First-principles data

At the r2SCAN ΔSCF on r2SCAN+rVV10 geometries level, a Si atom (in C7H20NSi, which has no bond to the surface; bonded to 3 C and N) of reacted SiMe3(NEt2) (turned into C7H20NSi (with H from the slab, with no bond to the surface)) on Ru(0001) with one fcc-bound H atom per top-layer Ru atom (coverage 0.99 per nm²) (remark: not checked against measurements; other products may be lower) shows an initial-state part of the Si 2p3/2 shift (relative to Si bonded to N and 3 C in gaseous SiMe3(NEt2), after adding the adsorbate-free surface's work function) of 3.27 eV.
According to r2SCAN ΔSCF on r2SCAN+rVV10 geometries, a surface Si atom (bonded to 3 Si, and to Mo of the adsorbate; 0.3 Å below the adsorbate-free surface's top heavy atom) beside the adsorbed product of the step MoO2Cl2 → MoO2Cl* + Cl* on clean Si(100)-p(2×2) surface with asymmetric dimers (coverage 0.85 per nm²) (remark: its lab check passed, but had no case like this; the product may have lower forms) has a ΔBE_initial(Si 2p3/2) vs. substrate peak of 0.03 eV.